DFT results

B2GP-PLYP-D3(BJ)//ωB97X-D3(BJ) run on gaseous WCl3⁺, triplet, cation of: tungsten trichloride (remark: the singlet is spin-contaminated, so the true gap may differ much; a ground state's spin is unsure) finished: electronic energy of the singlet relative to the triplet = 0.05 eV
PBE0-D3(BJ)//ωB97X-D3(BJ) run on gaseous B(AsH3)⁻, triplet, in loosely held pieces, anion of: (arsine)boron (remark: the singlet is spin-contaminated, so the true gap is probably about twice this) finished: electronic energy of the singlet relative to the triplet = 0.23 eV
B2GP-PLYP-D3(BJ)//ωB97X-D3(BJ) run on gaseous MoF2Cl3⁻, triplet, anion of: trichlorodifluoromolybdenum (remark: the singlet is spin-contaminated, so the true gap is probably about twice this) finished: electronic energy of the singlet relative to the triplet = 0.35 eV
ωB97M-V//ωB97X-D3(BJ) run on gaseous TeOF3⁺, triplet, cation of: trifluorooxotellurium (remark: a ground state's spin is unsure) finished: electronic energy of the singlet relative to the triplet = 0.01 eV
B2GP-PLYP-D3(BJ)//ωB97X-D3(BJ) run on gaseous MoH2Cl3⁻, triplet, anion of: trichlorodihydridomolybdenum (remark: the singlet is spin-contaminated, so the true gap may differ much) finished: electronic energy of the singlet relative to the triplet = 0.31 eV
B2GP-PLYP-D3(BJ)//ωB97X-D3(BJ) run on gaseous NbO(OMe), name: methoxooxoniobium (remark: the singlet is spin-contaminated, so the true gap is probably about twice this) finished: electronic energy of the singlet relative to the triplet = 0.17 eV
r2SCAN-D4//ωB97X-D3(BJ) run on gaseous CrO2(OH)⁻, triplet, anion of: hydroxodioxochromium (remark: the singlet is spin-contaminated, so the true gap may differ much) finished: electronic energy of the singlet relative to the triplet = 0.14 eV
ωB97M-V//ωB97X-D3(BJ) run on gaseous ZrCl2, name: zirconium dichloride (remark: the singlet is spin-contaminated, so the true gap is probably about twice this) finished: electronic energy of the singlet relative to the triplet = 0.09 eV
B2GP-PLYP-D3(BJ)//ωB97X-D3(BJ) run on gaseous Mo(iPrCp)H2⁺, triplet, rearranged, cation of: dihydrido(isopropylcyclopentadienyl)molybdenum finished: electronic energy of the singlet relative to the triplet = 0.01 eV, electronic energy of the quintet relative to the triplet = 0.40 eV
ωB97M-V//ωB97X-D3(BJ) run on gaseous TaClBr2, name: dibromochlorotantalum (remark: the singlet is spin-contaminated, so the true gap may differ much; a ground state's spin is unsure) finished: electronic energy of the singlet relative to the triplet = -0.02 eV
B2GP-PLYP-D3(BJ)//ωB97X-D3(BJ) run on gaseous RhO3⁻, triplet, anion of: rhodium trioxide (remark: the singlet is spin-contaminated, so the true gap is probably about twice this) finished: electronic energy of the singlet relative to the triplet = 0.61 eV
PBE0-D3(BJ)//ωB97X-D3(BJ) run on gaseous Mo(OH)3⁺, triplet, cation of: trihydroxomolybdenum (remark: a ground state's spin is unsure) finished: electronic energy of the singlet relative to the triplet = 0.26 eV